DFT results

dissociation of an isolated MoO2Cl molecule into MoO2 and Cl⁻ upon capture of a free electron
functional: CCSD(T)//ωB97X-D3(BJ)
remark: not checked against measurements; some of this molecule's thresholds have a large triples correction
0 K thermochemical threshold energy: 1.08 eV

gas-phase ion-pair formation e⁻ + OsCp → Os⁺ + Cp⁻ + e⁻
functional: ωB97M-V//ωB97X-D3(BJ)
remark: not checked against measurements; a structure keeps a stray imaginary mode
0 K thermochemical threshold energy: 9.81 eV

gas-phase dissociative electron attachment e⁻ + AsHEt → AsEt + H⁻
functional: r2SCAN-D4//ωB97X-D3(BJ)
remark: not checked against measurements
0 K thermochemical threshold energy: 2.22 eV

process WCl5(SH)(g) + e⁻ → WCl4(SH)(g) + Cl⁺(g) + 2e⁻
functional: B2GP-PLYP-D3(BJ)//ωB97X-D3(BJ)
remark: not checked against measurements
0 K thermochemical threshold energy: 14.91 eV

polar dissociation of an isolated NFBr2 molecule to NFBr⁺ and Br⁻ by electron impact
functional: CCSD(T)//ωB97X-D3(BJ)
remark: not checked against measurements
0 K thermochemical threshold energy: 8.20 eV

the gas-phase dissociative ionization e⁻ + Ti(OH)4 → Ti(OH)3 + OH⁺ + 2 e⁻
functional: ωB97M-V//ωB97X-D3(BJ)
remark: not checked against measurements
0 K thermochemical threshold energy: 17.32 eV

gas-phase EI fragmentation MoHF4 + e⁻ → [MoHF3]⁺ + F + 2e⁻
functional: r2SCAN-D4//ωB97X-D3(BJ)
remark: not checked against measurements
0 K thermochemical threshold energy: 13.44 eV

gas-phase dissociative ionization e⁻ + In(vinyl)2 → In(vinyl)⁺ + C2H3 + 2 e⁻
functional: ωB97M-V//ωB97X-D3(BJ)
remark: not checked against measurements
0 K thermochemical threshold energy: 8.93 eV

gas-phase dissociative ionization e⁻ + GeH2(thf) → GeH2⁺ (as loosely held pieces) + THF + 2 e⁻, thf: tetrahydrofuran
functional: r2SCAN-D4//ωB97X-D3(BJ)
remark: not checked against measurements
0 K thermochemical threshold energy: 9.74 eV

gas-phase dissociative ionization e⁻ + SnCl3(StBu) → SnCl2(StBu)⁺ + Cl + 2 e⁻
functional: PBE0-D3(BJ)//ωB97X-D3(BJ)
remark: not checked against measurements
0 K thermochemical threshold energy: 11.09 eV

gas-phase dissociative ionization e⁻ + NiPr2 → NiPr + iPr⁺ + 2 e⁻, parent molecule: diisopropylaminyl radical
functional: CCSD(T)//ωB97X-D3(BJ)
remark: not checked against measurements
0 K thermochemical threshold energy: 10.53 eV

the gas-phase dissociative ionization e⁻ + Zr(NMe2)4 → Zr(NMe2)3 + NMe2⁺ + 2 e⁻
functional: r2SCAN-D4//ωB97X-D3(BJ)
remark: not checked against measurements; a ground state's spin is unsure; the ion is taken intact, though it has a lower isomer
0 K thermochemical threshold energy: 12.12 eV